| crystal | symmetry | functional | result |
|---|---|---|---|
| K₃AgBr₂ | I4/mmm, #139 | GGA-PBEsol | elastic constant C13 3.86 GPa; elastic constant C33 30.44 GPa; elastic constant C44 3.82 GPa; Poisson's ratio (Hill average) 0.287; longitudinal speed of sound in a polycrystal 2.708 km/s; transverse speed of sound in a polycrystal 1.480 km/s |
| Na₂SrSbF | P4/mmm, #123 | DFT-LDA | elastic constant C13 16.03 GPa; elastic constant C33 91.63 GPa; elastic constant C44 24.40 GPa; Poisson's ratio (Hill average) 0.205; longitudinal speed of sound in a polycrystal 4.475 km/s; transverse speed of sound in a polycrystal 2.726 km/s |
| Ba₂AlAu | P3m1, #156 | GGA-PBEsol | elastic constant C13 6.97 GPa; elastic constant C33 26.60 GPa; elastic constant C44 3.66 GPa; Drude plasma energy (mean over directions) 2.582 eV; Drude plasma energy (in the basal plane) 2.827 eV; Drude plasma energy (along c) 2.001 eV |
| Ag₂Cu₂TiS₄ | I4̄2m, #121 | GGA-PBEsol | elastic constant C13 57.95 GPa; elastic constant C33 106.6 GPa; elastic constant C44 21.65 GPa; Poisson's ratio (Hill average) 0.337; longitudinal speed of sound in a polycrystal 4.657 km/s; transverse speed of sound in a polycrystal 2.311 km/s |